Computed values

the reaction acac* → CH3CCHC(CH3)O* + O* on Al-terminated RuAl(100), acac: acetylacetonate; r²SCAN+rVV10//rev-vdW-DF2 (remark: the same calculation in rev-vdW-DF2 missed its lab check); activation barrier from the adsorbed reactant 0.67 eV
amorphous In-Ga-Zn oxide (In:Ga:Zn = 5:1:3), O atom (bonded to 1 In, 1 Ga and 1 Zn; 3.12 Å from the defect) at interstitial H (charge -1; as a hydroxyl; nearest metals Zn at 2.3 Å, Zn at 2.6 Å, Zn at 2.6 Å, In at 2.7 Å and Ga at 3.0 Å); DFT-r2SCAN (remark: such values missed their lab check; a learned potential made the glass; it may ionize in a larger cell; metals trap two of the electrons, and in HSE06 such forms are almost never as stable as charge +1); quadrupole coupling C_Q of ¹⁷O 4.05 MHz; field-gradient asymmetry η 0.70
amorphous SiO2 (4.1 OH/nm²), etch step (*O)2Si(OH)2 + H2O(g) + H2O(g) → (*O)Si(OH)3 + *OH + H2O(g) (H2O breaking the Si-O back bond, with a second H2O as the proton's relay), site with one Si atom initially bonded to four O atoms (1.60, 1.63, 1.64, 1.64 Å), 1.45 nm² surface cell; HSE06-D3(BJ)//r²SCAN+rVV10 (remark: not checked against measurements; one patch of a glass that a learned potential made; one site of one small amorphous model; the surface is metastable, as it has a lower form); co-adsorption energy of both molecules before reaction (negative if bound) -1.28 eV
CNH* → CN* + H* on Mo(111); RPBE//rev-vdW-DF2 (remark: not checked against measurements); reaction energy (each species adsorbed separately) -0.58 eV
the reaction cyclo[CH2CH2CH2CH2CH2CH2]* → cyclo[CH2CH2CH2CH2CH2CH]* + H* on Ru(0001); rev-vdW-DF2 (remark: not checked against measurements); reaction energy (each species adsorbed separately) -0.12 eV
[Ni(H2PO4)(H2O)5]⁺(aq) + H2PO4⁻(aq) ⇌ [Ni(H2PO4)2(H2O)4](aq) + H2O, ligand, in any protonation state: phosphate; r²SCAN-D4/SMD//B3LYP-D4 with 12 explicit outer waters (remark: the same calculation in ωB97M-V/SMD missed its lab check; the method's mean absolute error on like measurements is 1.9 log units); log10 of the binding constant at 25 °C -1.3
intermediate in the aqueous cleavage of the Si-C bond of Si(OSiH3)(OH)2-CH3 (a cluster model of a low-k organosilicate) by HF2⁻, 3 further explicit waters, etchant at 1 mol/L, associative path; at this point: adduct; B3LYP-D4/C-PCM; Si-C distance (bond to the leaving group) 1.863 Å; Si-F distance (new bond) 1.724 Å; angle between the new bond and the bond to the leaving group 96 degrees
β-Si3N4(0001) (6.0 NH2/nm², 6.0 NH/nm²), surface N atom (bonded to 2 H and Si, and to Ga of the adsorbate; donating 2 H bonds to N; 0.1 Å below the adsorbate-free surface's top heavy atom) beside intact adsorbed GaCl3, adsorbed at a surface density of 0.67 × 10¹⁴ per cm²; r²SCAN ΔSCF on r²SCAN+rVV10 geometries (remark: its lab check passed, but had no case like this); core-level N 1s binding energy (from the vacuum level of the adsorbate-free surface, calibrated to one measured line) 403.05 eV; core-level N 1s binding-energy shift (relative to the substrate's own line) 2.63 eV; initial-state part of the N 1s shift (relative to the substrate's own line) 2.13 eV; final-state (screening) part of the N 1s shift (relative to the substrate's own line) 0.50 eV
InGaZnO4 in the amorphous state, Zn atom (bonded to 5 O; 2.91 Å from the defect) at interstitial H (charge -1; as a hydroxyl; nearest metals Ga at 2.7 Å, In at 2.8 Å, In at 2.8 Å, Zn at 2.9 Å and In at 2.9 Å); HSE06 on r²SCAN geometries (remark: such values missed their lab check; a learned potential made the glass; it may ionize in a larger cell; metals trap two of the electrons, and in HSE06 such forms are almost never as stable as charge +1); quadrupole coupling C_Q of ⁶⁷Zn -25.2 MHz
amorphous oxide with a metal composition of In:Ga:Zn = 2:1:3, In atom (with a share of the trapped electrons; neighbours O at 2.02, 2.23, 2.50 and 2.57 Å; H at 2.39 Å; nearest metal Zn at 2.46 Å; 1.86 Å from the defect) at an O vacancy holding one H (charge -1; as H on metal; the missing O was bonded to 1 In, 1 Ga and 2 Zn; nearest metals In at 1.9 Å, Ga at 1.9 Å, Zn at 2.4 Å, Zn at 2.4 Å and Zn at 3.4 Å); DFT-r2SCAN (remark: not checked against measurements; a learned potential made the glass; it may ionize in a larger cell; metals trap two of the electrons, and in HSE06 such forms are almost never as stable as charge +1; without the cell's charged background, about 0.2 eV higher per unit of positive charge; with the core hole its sign may differ); initial-state In 1s binding-energy shift (relative to its element's mean in the defect-free film) 0.49 eV; initial-state In 1s binding-energy shift (relative to the same atom without the defect) 0.23 eV
Sn on Ga's site in free-standing monolayer GaSe; r²SCAN+rVV10 (remark: such values missed their lab check); transition level above valence band (+1/0) 1.54 eV; transition level below conduction band (+1/0) 1.05 eV; transition level relative to the vacuum level (+1/0) -4.54 eV; transition level above valence band (0/-1) 2.07 eV; transition level below conduction band (0/-1) 0.52 eV; transition level relative to the vacuum level (0/-1) -4.01 eV
AlEt3 adsorbed on a free monolayer of MoS2, adsorbed without dissociation, 0.72/nm²; HSE06-D3//r²SCAN+rVV10 (remark: not checked against measurements; counts from the monomer, though the vapour can be largely dimers); adsorption energy (negative if bound) -1.07 eV
substitutional Cl at the O site in a-InGaZnO with In:Ga:Zn = 2:2:1, oxygen site, original nearest neighbors: Zn 1.91 Å, In 2.14 Å, In 2.18 Å, In 2.25 Å; DFT-r2SCAN (remark: a learned potential made the glass; not checked against measurements; one site in one model; in a larger cell the conduction band may take its electrons); transition level below conduction band (+1/-1) -0.96 eV
wurtzite AlN with Mg on 4.17% of the cation sites and V on 2.08% of the cation sites, stress-free, one quasi-random Al45Mg2VN48 cell, single domain; DFT-HSE06 (remark: not checked against measurements); piezoelectric constant e33 1.56 C/m²; piezoelectric constant e31 -0.58 C/m²; piezoelectric constant e15 -0.30 C/m²; piezoelectric constant e31,f of a clamped film -1.07 C/m²
polar orthorhombic ZrO2 (space group 29) with cation-site Ba at 3.12% and compensating O vacancies on 1.56% of the O sublattice, lattice-matched to the polar phase's (111) plane under -3% biaxial strain, own minimum-energy orientation, cation disorder from a single Zr31BaO63 SQS; DFT-PBEsol (remark: not checked against measurements); theoretical band gap (counting any defect levels) 3.65 eV
amorphous In-Zn oxide (In:Zn = 2:1), O atom (bonded to 3 In and 1 Zn; 3.38 Å from the defect) at interstitial H (charge -1; as a hydroxyl; nearest metals In at 2.5 Å, Zn at 2.6 Å, In at 2.7 Å, In at 2.9 Å and In at 2.9 Å); HSE06 on r²SCAN geometries (remark: such values missed their lab check; a learned potential made the glass; it may ionize in a larger cell; metals trap two of the electrons, and in HSE06 such forms are almost never as stable as charge +1; includes a lasting rearrangement of the glass); quadrupole coupling C_Q of ¹⁷O 4.10 MHz